DFT results

According to r2SCAN, RuBe2Si [I4/mmm] has a computed bandgap of 0.00 eV. At the r2SCAN level, BaIrSn3 [I4mm] shows a lowest principal value of ρ_e-ph at room temperature from the r2SCAN functional of 20.61 micro-ohm cm, a maximum-to-minimum directional resistivity ratio from the r²SCAN functional of 1.54, a Ziman resistivity ρ_e-ph at T = 77 K (r²SCAN) of 5.38 micro-ohm cm, a temperature coefficient of the phonon-limited resistivity at room temperature in r2SCAN of 0.35 % per K, a Drude relaxation time at room temperature (r2SCAN) of 14.5 fs and a r2SCAN plasma frequency of 3.55 eV. According to PBEsol+DMFT at 600 K, paramagnetic, HfCo2Si2 [I4/mmm] (kelvin: 600) has an energy gap from paramagnetic DMFT of 0.0 eV, a DMFT mass enhancement 1/Z of 1.2, a coefficient of the T-linear electronic heat capacity per formula unit in DMFT of 8.6 mJ/(mol K²), a max. long-lived local moment m_z (DMFT, PM phase) of 0.1 Bohr magnetons and a largest instantaneous local magnetic moment along one axis from DMFT of 1.29 Bohr magnetons. According to r2SCAN, LiCa4N2F3 [C2/m] has a volume per atom of 14.8 Å³/atom. At the r2SCAN+rVV10 level, Cs2InCl4 [Cmmm] shows a D_calc of 3.46 g/cc and an E_coh of 3.27 eV per atom. At the r2SCAN, static, by perturbation theory level, CsAlTiO4 [Pna21] shows a powder d_eff in the static limit of 1.07 pm/V and a static second-harmonic d coefficient for like polarizations in the most favorable direction of 1.61 pm/V. According to HSE06+D3, antimony sulfide bromide (SbSBr) [Pnma] has a computed E_g (direct) of 2.55 eV, a D_calc of 5.13 g/cc and a ΔE vs. competing phases of -42 meV/atom. As measured, it has a band gap of 2.2 eV (single crystal, photoconductivity spectrum) and a density of 4.94 g/cm³ (298 K, X-ray). According to r2SCANh, sulfur diiodide (SI2) [P42nm] has a formation energy of 0.13 eV per atom.